DFT results

[r2SCAN+rVV10] shorted metal-ferroelectric-metal structure of Pca2_1 ZrO2(001) with Ti-terminated TiN(111) as top and bottom electrodes, 8 cation planes thick, rock-salt TiN strained to fit the film, abrupt single-domain model, polarization counted from cubic fluorite, with 1/2 O added and 1/2 H added for each outermost cation at its top interface, polarized toward the top interface (remark: the same calculation in HSE06 missed its lab check): electron barrier (interface that the polarization points away from) = 0.87 eV, electron barrier (interface that the polarization points toward) = 0.68 eV, hole barrier (interface that the polarization points away from) = 3.58 eV, hole barrier (interface that the polarization points toward) = 3.77 eV
[LDA on r2SCAN+rVV10 geometries] shorted metal-ferroelectric-metal structure of Pca2_1 Hf0.5Zr0.5O2(001) with Ti-terminated TiN(111) as top and bottom electrodes, 8 cation planes (ordered alloy), rock-salt TiN under strain to fit the film, abrupt single-domain interfaces, polarization taken relative to cubic fluorite, Pt for the metal of the electrode's first plane at the top interface, polarized away from the top interface (remark: the same calculation in HSE06 missed its lab check; an electrode reconstructed; the film became distorted at an interface): electron barrier (interface that the polarization points away from) = 2.27 eV, electron barrier (interface that the polarization points toward) = 0.41 eV, hole barrier (interface that the polarization points away from) = 1.69 eV, hole barrier (interface that the polarization points toward) = 3.55 eV